At the PBEsol level, BaSrTi2O6 (space group R3m) (+2% biaxial strain in the (0001) plane, other dimensions held) shows a lowest q = 0 optical phonon frequency ν_opt (minus sign if imaginary) of 78.61 cm^-1, a direction-averaged optical dielectric constant of 5.878, a directionally averaged long-wavelength refractive index of 2.424 and an extraordinary minus ordinary refractive index of -0.111. In experiments on Ba0.5Sr0.5TiO3 (alloy, Pm-3m), the electronic permittivity is 5.43 (298 K, square of refractive index, film deposited at 25% OMR, refractive index squared) and the refractive index is 2.37 (film, at 600 nm, 298 K). According to GFN1-xTB (tight binding), trigonal Mo1 S2 Se2 Ti1 (space group P3m1) (-1% uniaxial strain along [1-100]) (remark: doubtful: it relaxed to a cell whose proportions differ from the given one's by over 8%) has a computed energy band gap of 0.07 eV. At the r2SCAN level, monoclinic Hf1 Si4 W1 (space group P2/c) (remark: doubtful: it includes the strain energy of another functional's geometry) shows a formation energy of -0.31 eV/atom. According to PBE, tetragonal O6 Pb2 Sn1 Zr1 (space group P4/mmm) has a formation energy of -1.90 eV/atom. According to PBE, tetragonal Br1 Cl1 In1 Tl1 (space group P4mm) (+2% uniaxial strain along [001]) has a mean transverse normal strain of -0.136 %. At the PBEsol level, cubic Ce3 In1 (space group Pm-3m) (+0.75% biaxial strain in the (110) plane) shows a volume per atom of 26.2 Å³ per atom. According to r2SCAN, tetragonal Nb1 O6 Sr2 Zr1 (space group P4/mmm) (at 3 GPa) has an electronic density of states near the Fermi level (within about 0.2 eV) of 0.213 states/eV per atom. According to PBE, rhombohedral Fe1 Ni1 O6 Si2 (space group R-3) (+2% biaxial strain in the (0001) plane, other dimensions held) has an avg. NN distance rNN of 1.717 Å, a minimum first-shell coordination distance d_min of Ni of 2.162 Å and a longest Ni bond length in the first coordination shell of 2.162 Å.